Formula & Symmetry & System & Method & Remark & Result \\
\hline
WRuRhPt & Pmmm & - & r2SCAN+SOC & - & density of states N(E) averaged over approximately EF ± 0.2 eV 0.749 states/eV per atom; average band velocity magnitude at EF 3.842 10⁵ m/s \\
Ni3AgN & Pm-3m & (001) plane strained biaxially by +3%, remaining dimensions unchanged & PBEsol & - & density of states N(E) averaged over approximately EF ± 0.2 eV 1.037 states/eV per atom; spin polarisation of the electronic states near the Fermi level -17.53 %; highest spin magnetic moment among all atomic sites 0.206 μB; elastic strain energy 27.04 meV per atom; mean in-plane stress σ∥ (positive = tensile) 12.49 GPa \\
Nb2WCN2 & Amm2 & - & HSE12+SOC & - & density of states N(E) averaged over approximately EF ± 0.2 eV 0.048 states/eV per atom \\
TaNbW2 & Fm-3m & - & HSEsol & - & density of states N(E) averaged over approximately EF ± 0.2 eV 0.625 states/eV per atom; average band velocity magnitude at EF 7.897 10⁵ m/s \\
3R-tantalum(IV) sulfide & R3m & biaxially strained by -1% in the (0001) plane & r2SCAN+rVV10 & - & density of states N(E) averaged over approximately EF ± 0.2 eV 0.726 states/eV per atom; average band velocity magnitude at EF 2.772 10⁵ m/s; elastic strain energy 3.657 meV per atom; mean in-plane stress σ∥ (positive = tensile) -2.905 GPa \\
BaFeRhP2 & I-4m2 & - & HSE06 & - & density of states N(E) averaged over approximately EF ± 0.2 eV 0.253 states/eV per atom; G_VRH 62.50 GPa; isotropic Young's modulus in the Voigt–Reuss–Hill (VRH) scheme 154.9 GPa; C11 224.9 GPa; C12 62.24 GPa; C13 54.18 GPa \\
AgNiZn2 & P4/mmm & in the RhNiZn2 lattice & r2SCAN+rVV10 & - & density of states N(E) averaged over approximately EF ± 0.2 eV 0.389 states/eV per atom; average band velocity magnitude at EF 7.725 10⁵ m/s; highest spin magnetic moment among all atomic sites 0.000 μB \\
Rh2ZnIn & P4/mmm & - & PBEsol & - & density of states N(E) averaged over approximately EF ± 0.2 eV 0.324 states/eV per atom; average band velocity magnitude at EF 6.064 10⁵ m/s \\
YIr4In & F-43m & - & PBEsol & - & density of states N(E) averaged over approximately EF ± 0.2 eV 1.027 states/eV per atom; direction-averaged ωp 3.450 eV; ρ × λ (directional average) 11.56 10⁻¹⁶ Ω m² \\
InTlSe2 & R3m & - & PBEsol & - & density of states N(E) averaged over approximately EF ± 0.2 eV 0.209 states/eV per atom; average band velocity magnitude at EF 5.987 10⁵ m/s; C11 79.16 GPa; C12 34.21 GPa; C13 28.72 GPa; C33 73.84 GPa \\
YTiInAl & P4mm & - & WC & not the ground state & density of states N(E) averaged over approximately EF ± 0.2 eV 0.766 states/eV per atom; average band velocity magnitude at EF 2.626 10⁵ m/s; spin polarisation of the electronic states near the Fermi level 8.68 %; highest spin magnetic moment among all atomic sites 0.737 μB \\
LaY2NC2 & P-3m1 & +2% biaxial strain in the (0001) plane, other dimensions held & LDA & - & density of states N(E) averaged over approximately EF ± 0.2 eV 1.123 states/eV per atom; elastic strain energy 11.14 meV per atom; mean in-plane stress σ∥ (positive = tensile) 5.559 GPa \\
WRuIrCo & Pmmm & - & PBEsol & - & density of states N(E) averaged over approximately EF ± 0.2 eV 0.516 states/eV per atom; average band velocity magnitude at EF 4.787 10⁵ m/s; G_VRH 205.2 GPa; isotropic Young's modulus in the Voigt–Reuss–Hill (VRH) scheme 513.3 GPa; direction-averaged ωp 5.283 eV; ρ × λ (directional average) 10.82 10⁻¹⁶ Ω m² \\
Pd5AgTe & P4/mmm & - & GAM & - & density of states N(E) averaged over approximately EF ± 0.2 eV 0.470 states/eV per atom \\
Na3HgF6 & R3 & at 16 GPa & PBEsol & doubtful: the average over energy may be far from the value at the Fermi level itself, and can even change the other way & density of states N(E) averaged over approximately EF ± 0.2 eV 0.914 states/eV per atom \\
NbRh & P4/mmm & +3.6% shear strain between [100] and [001] & HISS & - & density of states N(E) averaged over approximately EF ± 0.2 eV 0.660 states/eV per atom; average band velocity magnitude at EF 7.365 10⁵ m/s; elastic strain energy 7.350 meV per atom; shear stress 4.166 GPa \\